## polar orthorhombic (Pca21) HfO2 with Ga on 12.5% of the cation sites and Ta on 12.5% of the cation sites, stress-free, one quasi-random Hf24Ga4Ta4O64 cell, uniform polarization reversal with oxygen crossing the cation planes, through Pbcm
r2SCAN+rVV10 results
cell volume per cation at the saddle point: 31.63 Å^3
calculated band gap (at the transition state): 4.0 eV

## wurtzite-type Al0.67Sc0.33N with gallium substituted on 16.7% of the cation sites, (0001)-oriented film at -1% epitaxial strain, biaxial, one Al24Sc16Ga8N48 special quasirandom structure, uniform switching through the hexagonal layered (h-BN-type) phase
r2SCAN+rVV10 results
cell volume per cation at the saddle point: 21.01 Å^3
c/a ratio at the transition state: 1.431
calculated band gap (at the transition state): 2.0 eV

## polar orthorhombic (Pca21) HfO2 with Al on 6.25% of the cation sites and compensating vacancies on 1.56% of the O sites, (001) film at -1% biaxial strain, one quasi-random Hf30Al2O63 cell, uniform polarization reversal with oxygen crossing the cation planes, through Pbcm
r2SCAN+rVV10 results
cell volume per cation at the saddle point: 31.89 Å^3
calculated band gap (at the transition state): 4.0 eV

## N-doped Pca2₁ Hf0.5Zr0.5O2 with N substituting on 3.12% of the anion sublattice and compensating O vacancies on 1.56% of O sites, unstressed, disorder represented by a single Hf16Zr16O61N2 quasirandom cell
r2SCAN+rVV10 results
volume per cation: 33.61 Å^3
mean polar shift of the anions from ideal fluorite positions: 0.274 angstrom

## hexagonal GaN (layered, basal planes fixed flat) with 18.8% Zn cation-site occupancy and a compensating N-site vacancy fraction of 6.25%, unstressed, disorder represented by a single Ga39Zn9N45 quasirandom cell
r2SCAN+rVV10 results
volume per cation: 22.36 Å^3
c/a lattice parameter ratio: 1.372

## wurtzite-type Al0.67Sc0.33N with gadolinium substituted on 16.7% of the cation sites, unstressed, disorder represented by a single Al24Sc16Gd8N48 quasirandom cell
r2SCAN+rVV10 results
volume per cation: 25.36 Å^3
c/a lattice parameter ratio: 1.488
average internal parameter u: 0.4048

## Y-doped polar orthorhombic Hf0.5Zr0.5O2 (Pca2₁) with Y on 6.25% of cation sites and charge-compensating vacancies on 1.56% of O sites, film orientation (111), -1% biaxial strain, Hf15Zr15Y2O63 simulation cell, one quasi-random structure
r2SCAN+rVV10 results
volume per cation: 33.51 Å^3
mean polar shift of the anions from ideal fluorite positions: 0.276 angstrom
mean of the two in-plane normal stresses (positive in tension): -3.7 GPa

## antipolar Pbca-ZrO2 with 3.12% of the host cations replaced by strontium and 1.56% of the oxygen sites left vacant to compensate, epitaxially strained to the (001) plane of the polar phase at +1% biaxial strain, in its own lowest-energy orientation, single Zr31SrO63 SQS
r2SCAN+rVV10 results
volume per cation: 34.17 Å^3
mean of the two in-plane normal stresses (positive in tension): 2.4 GPa

## Y-doped polar orthorhombic ZrO2 (Pca2₁) with Y on 6.25% of cation sites and charge-compensating vacancies on 1.56% of O sites, (111) film, -1% biaxial strain, one Zr30Y2O63 SQS, lowest-barrier unconstrained switching path found, 32 f.u.
r2SCAN+rVV10 results
cell volume per cation at the saddle point: 33.96 Å^3
calculated band gap (at the transition state): 4.1 eV

## wurtzite-type GaN with gadolinium substituted on 16.7% of the cation sites, (0001)-oriented film at -3% epitaxial strain, biaxial, one Ga40Gd8N48 special quasirandom structure, uniform switching through the hexagonal layered (h-BN-type) phase
r2SCAN+rVV10 results
remark: 4f levels left out
cell volume per cation at the saddle point: 26.33 Å^3
c/a ratio at the transition state: 1.871
calculated band gap (at the transition state): 1.5 eV

## Ce-doped monoclinic Hf0.5Zr0.5O2 (P21/c) with 6.25% of cation sites substituted, epitaxially strained to the (111) plane of the polar phase at -1% biaxial strain, in its own lowest-energy orientation, single Hf15Zr15Ce2O64 SQS
r2SCAN+rVV10 results
remark: the monoclinic phase is strongly distorted
volume per cation: 35.22 Å^3
mean of the two in-plane normal stresses (positive in tension): 0.0 GPa

## Sr-doped polar orthorhombic Hf0.5Zr0.5O2 (Pca2₁) with Sr on 3.12% of cation sites and charge-compensating vacancies on 1.56% of O sites, zero external stress, single Zr16Hf15SrO63 SQS cell, concerted ferroelectric switching via tetragonal geometry
r2SCAN+rVV10 results
cell volume per cation at the saddle point: 33.88 Å^3
calculated band gap (at the transition state): 4.3 eV

## Sc-doped polar orthorhombic Hf0.5Zr0.5O2 (Pca2₁) with Sc on 6.25% of cation sites and charge-compensating vacancies on 1.56% of O sites, (001) film, -2% biaxial strain, one Hf15Zr15Sc2O63 SQS, lowest-barrier unconstrained switching path found, 32 f.u.
r2SCAN+rVV10 results
cell volume per cation at the saddle point: 32.74 Å^3
calculated band gap (at the transition state): 4.0 eV

## polar orthorhombic (Pca21) ZrO2 with In on 12.5% of the cation sites and Nb on 12.5% of the cation sites, stress-free, one quasi-random Zr24In4Nb4O64 cell, uniform polarization reversal with the polar and spacer layers swapping roles
r2SCAN+rVV10 results
cell volume per cation at the saddle point: 34.01 Å^3
calculated band gap (at the transition state): 3.6 eV

## Dy-substituted GaN in the rocksalt structure (Dy cation-site fraction 25%), unstressed, disorder represented by a single Ga36Dy12N48 quasirandom cell
r2SCAN+rVV10 results
volume per cation: 22.62 Å^3

## antipolar orthorhombic (Pbca) ZrO2 with Ti on 6.25% of the cation sites, clamped to the polar phase's (001) plane at -3% biaxial strain, in its own lowest orientation, one quasi-random Zr30Ti2O64 cell
r2SCAN+rVV10 results
volume per cation: 32.96 Å^3
mean of the two in-plane normal stresses (positive in tension): -2.9 GPa

## antipolar Pbca-ZrO2 with 3.12% of the host cations replaced by magnesium and 1.56% of the oxygen sites left vacant to compensate, epitaxially strained to the (111) plane of the polar phase at -3% biaxial strain, in its own lowest-energy orientation, single Zr31MgO63 SQS
r2SCAN+rVV10 results
volume per cation: 32.64 Å^3
mean of the two in-plane normal stresses (positive in tension): -11.2 GPa

## tetragonal ZrO2 (P42/nmc) whose cation sites are 12.5% Gd and 6.25% Si and whose O sites are 3.12% vacant for charge compensation, unstressed, disorder represented by a single Zr26Gd4Si2O62 quasirandom cell
r2SCAN+rVV10 results
remark: the tetragonal cell is distorted, and is tetragonal only on average
volume per cation: 33.92 Å^3

## antipolar orthorhombic (Pbca) ZrO2 with Gd on 12.5% of the cation sites and Ta on 12.5% of the cation sites, stress-free, one quasi-random Zr24Gd4Ta4O64 cell
r2SCAN+rVV10 results
volume per cation: 34.06 Å^3

## tetragonal P42/nmc phase of HfO2 with 1.56% of the O sublattice left vacant without charge compensation, Hf32O63 supercell in its lowest-energy orientation, clamped to the -2% biaxially strained (001) plane of the polar phase
r2SCAN+rVV10 results
volume per cation: 32.70 Å^3
mean of the two in-plane normal stresses (positive in tension): -2.8 GPa

## antipolar Pbca-Hf0.5Zr0.5O2 with 3.12% of the host cations replaced by magnesium and 1.56% of the oxygen sites left vacant to compensate, epitaxially strained to the (111) plane of the polar phase at -2% biaxial strain, in its own lowest-energy orientation, single Zr16Hf15MgO63 SQS
r2SCAN+rVV10 results
volume per cation: 32.65 Å^3
mean of the two in-plane normal stresses (positive in tension): -6.9 GPa

## cation-codoped polar orthorhombic Hf0.5Zr0.5O2 containing Ca (6.25% of cation sites) and Nb (12.5% of cation sites), zero external stress, single Hf13Zr13Nb4Ca2O64 SQS cell, concerted ferroelectric switching via tetragonal geometry
r2SCAN+rVV10 results
remark: the tetragonal structure is no minimum here, so the path may pass by others
cell volume per cation at the saddle point: 33.64 Å^3
calculated band gap (at the transition state): 3.5 eV

## wurtzite AlN with Ga on 8.33% of the cation sites and Gd on 8.33% of the cation sites, stress-free, one quasi-random Al40Ga4Gd4N48 cell
r2SCAN+rVV10 results
volume per cation: 22.04 Å^3
c/a lattice parameter ratio: 1.598
average internal parameter u: 0.3823

## polar orthorhombic (Pca21) HfO2 with Nb on 12.5% of the cation sites and N on 6.25% of the anion sites, stress-free, single Hf28Nb4O60N4 special quasirandom structure, collective polarization reversal through the Pbcm intermediate with oxygen crossing the cation planes
r2SCAN+rVV10 results
cell volume per cation at the saddle point: 32.32 Å^3
calculated band gap (at the transition state): 3.1 eV

## Ce-alloyed polar Pca2₁ ZrO2 with Ce on 18.8% of cation sites, unstressed, disorder represented by a single Zr26Ce6O64 quasirandom cell
r2SCAN+rVV10 results
volume per cation: 35.35 Å^3
mean polar shift of the anions from ideal fluorite positions: 0.239 angstrom

## wurtzite-type GaN with scandium substituted on 50% of the cation sites, (0001)-oriented film at +3% epitaxial strain, biaxial, one Ga24Sc24N48 special quasirandom structure, uniform switching through the hexagonal layered (h-BN-type) phase
r2SCAN+rVV10 results
cell volume per cation at the saddle point: 23.92 Å^3
c/a ratio at the transition state: 1.306
calculated band gap (at the transition state): 1.7 eV

## Si-alloyed polar Pca2₁ HfO2 with Si on 3.12% of cation sites, zero external stress, one special quasi-random Hf31SiO64 cell, domain-wall-free switching with interchange of the spacer and polar layers
r2SCAN+rVV10 results
remark: another path to the same state is lower
cell volume per cation at the saddle point: 34.80 Å^3
calculated band gap (at the transition state): 5.4 eV

## Yb-doped zinc-blende GaN (25% of cations replaced), unstressed, disorder represented by a single Ga36Yb12N48 quasirandom cell
r2SCAN+rVV10 results
volume per cation: 25.14 Å^3

## HfO2 in the tetragonal P42/nmc structure with Mg replacing 3.12% of the cations, charge-balanced by vacancies on 1.56% of the O sites, epitaxially strained to the (111) plane of the polar phase at 0% biaxial strain, in its own lowest-energy orientation, single Hf31MgO63 SQS
r2SCAN+rVV10 results
remark: the tetragonal cell is distorted, and is tetragonal only on average
volume per cation: 33.06 Å^3
mean of the two in-plane normal stresses (positive in tension): 0.2 GPa

## HfO2 in the tetragonal P42/nmc structure with Bi replacing 6.25% of the cations, charge-balanced by vacancies on 1.56% of the O sites, unstressed, disorder represented by a single Hf30Bi2O63 quasirandom cell
r2SCAN+rVV10 results
remark: the tetragonal cell is distorted, and is tetragonal only on average
volume per cation: 33.55 Å^3

## polar orthorhombic (Pca21) ZrO2 with Y on 6.25% of the cation sites and F on 3.12% of the anion sites, unstressed, disorder represented by a single Zr30Y2O62F2 quasirandom cell
r2SCAN+rVV10 results
volume per cation: 34.28 Å^3
mean polar shift of the anions from ideal fluorite positions: 0.284 angstrom

## polar orthorhombic (Pca2_1) ZrO2, La on 3.12% of cation sites, Ga on 3.12% of cation sites, compensating O vacancies on 1.56% of O sites, zero external stress, one special quasi-random Zr30LaGaO63 cell, domain-wall-free switching with interchange of the spacer and polar layers
r2SCAN+rVV10 results
cell volume per cation at the saddle point: 34.24 Å^3
calculated band gap (at the transition state): 4.0 eV